Relaxed structures from a DFT study of the aqueous equilibrium [Y(C2H7O7P2)(H2O)6]²⁺ ⇌ [Y(C2H6O7P2)(H2O)6]⁺ + H⁺; ligand, in any protonation state: 1-hydroxyethane-1,1-diphosphonate

They can include metastable forms and fragments. Learned potentials proposed many of the starting structures.

A dissolved species (2 C, 21 H, 14 O, 2 P and 1 Y atoms, charge +2, singlet), relaxed in B3LYP-D4 in a continuum of water:
40
pbc="F F F"
Y 0.175 1.36 -1.238
O -2.404 -1.224 2.397
P -0.888 -0.974 2.743
O -0.419 0.425 2.558
O -0.73 -1.374 4.26
C 0.05 -2.181 1.722
C 1.556 -2.041 1.945
O -0.444 -3.457 2.142
P -0.427 -1.952 -0.06
O 0.375 -0.836 -0.678
O -1.93 -1.811 -0.128
O 0.079 -3.287 -0.776
H 1.796 -2.204 3.006
H 1.912 -1.048 1.645
H 2.084 -2.798 1.345
O -1.277 3.119 -2.104
O -1.93 0.325 -1.888
O 0.297 1.139 -3.625
O 2.472 0.679 -1.706
O -1.34 1.96 0.513
O 1.393 1.545 0.841
O 1.539 3.321 -1.565
H -2.504 -1.435 1.418
H -1.054 -2.259 4.512
H 0.173 -4.147 1.848
H -0.454 -4.081 -0.596
H -1.011 3.557 -2.929
H -1.518 3.835 -1.495
H -2.165 -0.424 -1.291
H -2.697 0.917 -1.907
H -0.476 0.757 -4.072
H 1.073 0.709 -4.018
H 2.926 1.044 -2.482
H 2.569 -0.285 -1.771
H -1.185 1.439 1.337
H -2.282 1.868 0.307
H 2.278 1.152 0.788
H 0.929 1.073 1.57
H 1.102 4.186 -1.523
H 2.353 3.409 -1.045

A dissolved species (2 C, 19 H, 13 O, 2 P and 1 Y atoms, charge +2, singlet), relaxed in B3LYP-D4 in a continuum of water:
37
pbc="F F F"
Y 0.964 -0.483 1.184
O -1.288 -0.224 0.987
P -2.345 -0.096 -0.084
O -2.244 -1.492 -0.908
O -3.741 0.216 0.31
C -1.718 1.135 -1.33
C -2.776 1.442 -2.388
O -1.373 2.301 -0.569
P -0.155 0.528 -2.095
O 0.859 0.185 -1.057
O 0.344 1.614 -3.121
O -0.495 -0.632 -3.105
H -3.663 1.869 -1.9
H -2.387 2.166 -3.119
H -3.073 0.529 -2.923
O 2.875 0.406 2.376
O 0.15 -0.168 3.44
O 0.197 -2.541 0.151
O 2.966 -1.232 0.054
O 0.634 1.91 1.298
O 1.716 -2.347 2.543
H 1.866 -3.196 2.099
H 2.884 -1.376 -0.903
H -0.342 0.652 3.606
H 1.413 2.459 1.118
H 3.69 0.554 1.87
H 0.819 -2.979 -0.45
H -1.339 3.078 -1.153
H 3.436 -2.006 0.402
H -0.636 -2.439 -0.349
H 0.837 2.364 -2.74
H -0.048 2.178 0.639
H -3.051 -1.757 -1.384
H 2.753 1.201 2.92
H 0.774 -0.255 4.178
H -1.001 -1.365 -2.7
H 2.495 -2.2 3.103

A dissolved species (2 C, 23 H, 15 O, 2 P and 1 Y atoms, charge +2, singlet), relaxed in B3LYP-D4 in a continuum of water:
43
pbc="F F F"
Y -1.601 -0.284 -0.624
O 1.807 1.285 -1.358
P 2.732 0.4 -0.568
O 4.257 0.742 -0.929
O 2.594 -1.096 -0.701
C 2.532 0.764 1.25
C 3.841 0.552 2.015
O 2.043 2.095 1.391
P 1.227 -0.387 1.863
O -0.054 -0.208 1.132
O 1.825 -1.846 1.823
O 1.079 -0.194 3.423
H 4.581 1.289 1.673
H 3.674 0.691 3.094
H 4.244 -0.456 1.849
O -2.605 0.927 1.256
O 0.078 -1.997 -1.096
O -2.051 -2.183 0.86
O -3.023 1.288 -1.836
O -4.045 -0.871 -0.465
O -0.674 2.009 -0.509
O -2.393 -1.713 -2.434
O -0.327 0.256 -2.665
H 4.439 1.688 -1.062
H 2.203 2.398 2.299
H 2.222 -2.007 0.932
H 0.508 0.544 3.702
H -2.006 0.926 2.02
H -3.458 0.613 1.594
H 1.019 -1.69 -1.04
H -0.019 -2.385 -1.978
H -2.496 -2.951 0.468
H -1.23 -2.531 1.242
H -2.557 2.127 -1.984
H -3.36 1.016 -2.705
H -4.354 -1.28 0.358
H -4.637 -0.116 -0.615
H -0.715 2.391 0.38
H 0.29 1.909 -0.707
H -3.36 -1.76 -2.488
H -2.075 -1.529 -3.332
H 0.553 0.585 -2.354
H -0.708 0.988 -3.174

A dissolved species (2 C, 21 H, 14 O, 2 P and 1 Y atoms, charge +2, singlet), relaxed in B3LYP-D4 in a continuum of water:
40
pbc="F F F"
Y -0.696 1.359 -1.052
O 1.249 -0.477 3.306
P 2.06 -0.946 2.039
O 2.417 0.136 1.082
O 3.377 -1.601 2.605
C 1.035 -2.263 1.268
C 1.701 -2.811 0.006
O 0.905 -3.258 2.288
P -0.658 -1.569 0.93
O -0.658 -0.817 -0.375
O -1.098 -0.792 2.149
O -1.569 -2.859 0.69
H 1.075 -3.611 -0.419
H 2.687 -3.229 0.253
H 1.823 -2.026 -0.75
O -2.116 3.273 -1.336
O -2.818 0.395 -1.767
O -0.587 0.836 -3.384
O 1.593 0.644 -1.495
O -2.099 1.488 0.944
O 0.589 2.149 0.814
O 0.562 3.219 -2.006
H 0.264 -0.46 3.095
H 3.259 -2.284 3.291
H 0.609 -4.089 1.882
H -1.786 -3.362 1.495
H -2.062 3.797 -2.151
H -3.061 3.197 -1.129
H -3.585 0.985 -1.835
H -3.106 -0.348 -1.214
H -0.014 1.347 -3.978
H -1.426 0.71 -3.855
H 2.001 0.322 -0.658
H 1.646 -0.101 -2.114
H -1.863 0.726 1.527
H -3.05 1.404 0.776
H 0.085 2.296 1.629
H 1.31 1.519 1.052
H 0.494 4.08 -1.563
H 1.512 3.019 -2.041

A dissolved species with 12 outer waters (2 C, 43 H, 25 O, 2 P and 1 Y atoms, charge +2, singlet), relaxed in B3LYP-D4 in a continuum of water:
73
pbc="F F F"
Y 0.953 -0.24 0.641
O -1.318 0.031 0.974
P -2.568 -0.226 0.156
O -2.542 -1.788 -0.156
O -3.869 0.2 0.763
C -2.369 0.64 -1.48
C -3.662 0.642 -2.295
O -1.971 1.966 -1.103
P -0.951 -0.059 -2.419
O 0.196 -0.355 -1.505
O -0.552 1.017 -3.496
O -1.424 -1.317 -3.217
H -4.429 1.209 -1.749
H -3.503 1.115 -3.275
H -4.03 -0.379 -2.457
O 3.023 0.996 0.737
O 0.753 0.956 2.741
O 0.01 -2.49 0.611
O 2.625 -1.438 -0.722
O 0.618 2.062 -0.142
O 2.201 -1.654 2.226
H 1.919 -2.578 2.138
H 2.719 -1.077 -1.642
H -0.153 1.15 3.097
H 0.893 2.748 0.503
H 3.822 0.49 0.994
H 0.434 -3.087 -0.047
H -2.061 2.587 -1.875
H 3.515 -1.432 -0.314
H -0.928 -2.423 0.33
H 0.301 1.521 -3.263
H -0.332 2.194 -0.371
H -3.074 -2.184 -0.922
H 3.018 1.844 1.221
H 1.215 0.512 3.49
H -0.593 -1.897 -3.509
H 2.075 -1.423 3.184
O 4.685 -1.139 1.145
H 5.535 -1.466 1.474
H 3.991 -1.487 1.748
O 1.393 -3.762 -1.414
H 2.041 -3.057 -1.172
H 1.865 -4.605 -1.342
O -0.957 -1.025 5.153
H -1.303 -1.072 6.057
H -1.277 -0.162 4.796
O -1.568 1.428 4.033
H -2.432 1.634 3.578
H -1.441 2.135 4.684
O 2.646 -0.524 -3.292
H 3.492 -0.496 -3.765
H 2.377 0.414 -3.174
O -3.903 1.938 2.802
H -3.909 1.323 2.021
H -3.923 2.829 2.422
O 1.919 3.292 1.94
H 1.943 4.094 2.482
H 1.483 2.595 2.481
O 1.667 2.067 -2.687
H 1.97 2.933 -3
H 1.433 2.172 -1.731
O 1.68 -0.735 4.683
H 2.248 -0.635 5.46
H 0.755 -0.905 5.007
O 0.697 -2.565 -3.808
H 0.91 -3.118 -3.017
H 1.372 -1.849 -3.774
O -2.128 3.6 -3.253
H -1.613 3.022 -3.841
H -1.596 4.407 -3.17
O -3.621 -2.844 -2.265
H -3.48 -3.804 -2.281
H -2.914 -2.466 -2.828

A dissolved species with 12 outer waters (2 C, 45 H, 26 O, 2 P and 1 Y atoms, charge +2, singlet), relaxed in B3LYP-D4 in a continuum of water:
76
pbc="F F F"
Y -0.026 0.901 -0.528
O 2.528 -0.727 3.796
P 3.168 -1.322 2.477
O 3.356 -0.326 1.386
O 4.531 -1.943 2.91
C 2.01 -2.664 1.967
C 2.509 -3.36 0.699
O 1.926 -3.57 3.077
P 0.348 -1.881 1.732
O 0.362 -1.112 0.438
O 0.02 -1.055 2.96
O -0.601 -3.143 1.596
H 1.796 -4.145 0.404
H 3.486 -3.826 0.889
H 2.605 -2.649 -0.13
O -1.953 2.274 -0.791
O -1.783 -0.628 -1.197
O 0.131 0.709 -2.953
O 2.259 0.062 -1.183
O -1.184 1.049 1.65
O 1.586 1.712 1.036
O 0.709 3.084 -1.382
H 1.531 -0.678 3.706
H 4.507 -2.683 3.622
H 1.338 -4.305 2.836
H -1.569 -3.007 1.914
H -1.946 2.937 -1.513
H -2.889 1.973 -0.705
H -2.427 -0.42 -1.918
H -1.515 -1.574 -1.3
H 0.923 1.176 -3.288
H -0.626 1.032 -3.505
H 2.731 -0.206 -0.365
H 2.051 -0.775 -1.667
H -0.749 0.4 2.257
H -2.095 0.682 1.532
H 1.252 2.23 1.797
H 2.233 1.047 1.361
H 0.86 3.773 -0.679
H 1.542 2.971 -1.892
O 2.654 2.052 -2.975
H 2.829 1.318 -2.343
H 3.495 2.262 -3.406
O -0.915 -3.232 -1.288
H -1.464 -3.948 -1.64
H -0.829 -3.405 -0.328
O -4.569 1.4 -0.786
H -4.431 0.956 -1.656
H -5.263 2.061 -0.928
O -3.045 -2.778 2.294
H -3.142 -2.663 3.253
H -3.3 -1.908 1.895
O -0.009 3.316 2.632
H -0.087 3.474 3.584
H -0.659 2.612 2.407
O 1.16 -1.929 -2.743
H 0.651 -1.139 -3.016
H 0.518 -2.458 -2.224
O -3.394 -0.404 1.003
H -4.108 0.153 0.635
H -2.833 -0.59 0.21
O -1.377 3.975 -2.895
H -1.495 4.933 -2.969
H -0.496 3.824 -2.473
O -3.636 0.139 -3.029
H -4.087 -0.496 -3.605
H -3.12 0.74 -3.621
O 4.29 -3.9 4.554
H 3.373 -4.064 4.25
H 4.213 -3.649 5.488
O -1.935 1.778 -4.362
H -1.86 1.862 -5.325
H -1.813 2.684 -3.987
O 0.91 4.913 0.581
H 0.528 4.444 1.358
H 0.31 5.655 0.41

A dissolved species with 12 outer waters (2 C, 47 H, 27 O, 2 P and 1 Y atoms, charge +2, singlet), relaxed in B3LYP-D4 in a continuum of water:
79
pbc="F F F"
Y -0.954 -0.59 -0.055
O 2.009 1.756 -1.03
P 3.228 0.971 -0.599
O 4.53 1.735 -1.116
O 3.301 -0.462 -1.054
C 3.378 1.016 1.254
C 4.813 0.716 1.698
O 2.994 2.342 1.652
P 2.19 -0.17 2.038
O 0.898 -0.209 1.299
O 2.905 -1.551 2.211
O 2.015 0.296 3.524
H 5.478 1.512 1.338
H 4.869 0.676 2.797
H 5.161 -0.244 1.297
O -1.787 0.185 2.033
O 0.971 -1.923 -0.934
O -0.797 -2.642 1.211
O -2.798 0.648 -1.103
O -3.23 -1.623 0.358
O -0.447 1.91 0.021
O -1.669 -2.178 -1.8
O 0.032 0.319 -2.211
H 4.349 2.705 -1.268
H 3.406 2.539 2.51
H 3.413 -1.999 1.412
H 1.138 0.778 3.728
H -1.28 0.652 2.734
H -2.74 0.208 2.269
H 1.797 -1.387 -1.011
H 1.174 -2.59 -0.261
H -0.973 -3.464 0.696
H -0.132 -2.88 1.903
H -2.485 1.409 -1.647
H -3.313 0.073 -1.72
H -3.075 -2.469 0.804
H -3.804 -1.116 0.978
H -0.422 2.394 0.871
H 0.499 1.928 -0.273
H -2.572 -1.951 -2.126
H -1.103 -2.156 -2.606
H 0.867 0.776 -1.941
H -0.518 1.038 -2.573
O 4.179 -2.553 0.295
H 3.753 -3.346 -0.068
H 3.962 -1.816 -0.338
O -0.228 1.506 3.893
H -0.057 2.359 3.411
H -0.508 1.732 4.793
O -1.389 -4.623 -0.584
H -1.592 -3.838 -1.146
H -2.237 -5.071 -0.449
O 0.456 3.401 2.185
H 0.498 4.366 2.247
H 1.361 3.096 1.945
O -4.734 2.049 0.338
H -5.534 2.087 -0.209
H -4.068 1.575 -0.214
O 1.016 -3.454 3.068
H 1.768 -2.848 2.904
H 0.751 -3.283 3.984
O -0.246 -1.601 -4.088
H 0.083 -0.863 -3.519
H 0.533 -2.018 -4.483
O -1.546 2.726 -2.326
H -1.141 2.802 -1.433
H -1.976 3.573 -2.517
O -3.931 -1.082 -2.871
H -3.579 -0.944 -3.789
H -4.843 -1.396 -2.957
O -4.503 0.053 2.126
H -5.191 -0.086 2.794
H -4.777 0.828 1.571
O 3.458 4.163 -1.557
H 2.641 3.648 -1.397
H 3.506 4.793 -0.822
O -2.605 -0.677 -5.195
H -2.869 -1.192 -5.972
H -1.728 -1.041 -4.927

A dissolved species with 12 outer waters (2 C, 47 H, 27 O, 2 P and 1 Y atoms, charge +2, singlet), relaxed in B3LYP-D4 in a continuum of water:
79
pbc="F F F"
Y 0.127 1.289 -1.224
O 1.532 0.162 3.503
P 2.776 -0.077 2.549
O 3.013 1.01 1.56
O 4.009 -0.212 3.499
C 2.45 -1.71 1.75
C 3.532 -2.04 0.719
O 2.437 -2.645 2.828
P 0.773 -1.622 0.958
O 0.785 -0.614 -0.155
O -0.22 -1.336 2.076
O 0.527 -3.066 0.364
H 3.342 -3.04 0.302
H 4.522 -2.045 1.199
H 3.537 -1.313 -0.103
O -1.471 3.156 -0.96
O -1.853 0.007 -1.646
O -0.835 1.823 -3.507
O 2.658 1.204 -1.197
O -1.263 1.065 0.972
O 1.119 2.645 0.527
O 1.248 3.112 -2.42
H 0.706 -0.285 3.168
H 3.945 -0.901 4.251
H 2.043 -3.521 2.577
H 0.464 -3.086 -0.646
H -1.251 3.913 -1.553
H -1.448 3.522 -0.048
H -2.502 0.289 -2.325
H -1.994 -0.959 -1.527
H -0.602 2.681 -3.891
H -1.8 1.708 -3.659
H 2.944 0.961 -0.292
H 3.082 0.558 -1.805
H -0.925 0.301 1.483
H -2.225 0.877 0.862
H 0.509 3.089 1.147
H 1.768 2.136 1.066
H 0.762 3.964 -2.488
H 2.101 3.298 -2
O 0.781 -0.358 -2.969
H 0.509 -1.282 -2.738
H 0.267 -0.11 -3.755
O -3.984 0.584 0.8
H -4.167 1.246 0.09
H -4.427 0.927 1.591
O 0.089 -2.92 -2.199
H 0.286 -3.667 -2.785
H -0.889 -2.932 -2.039
O -3.499 1.238 -3.481
H -3.969 1.737 -2.77
H -4.169 0.87 -4.074
O -2.432 -2.663 -1.32
H -2.618 -2.542 -0.348
H -3.276 -2.889 -1.736
O -1.168 3.622 1.755
H -1.346 2.653 1.794
H -1.607 4.03 2.515
O 3.767 -2.129 5.206
H 3.194 -2.587 4.556
H 3.194 -1.93 5.964
O 3.518 -0.626 -3.088
H 2.551 -0.599 -3.269
H 3.934 -0.217 -3.861
O -2.871 -2.011 1.255
H -1.978 -1.788 1.594
H -3.297 -1.144 1.094
O 1.085 -4.968 2.427
H 0.368 -4.574 2.981
H 0.822 -4.724 1.522
O -4.145 2.49 -1.175
H -4.712 3.265 -1.044
H -3.214 2.816 -1.098
O -0.736 -3.434 3.842
H -1.677 -3.647 3.752
H -0.593 -2.659 3.251
O -0.552 5.189 -2.569
H -0.939 5.378 -3.438
H -0.419 6.055 -2.151
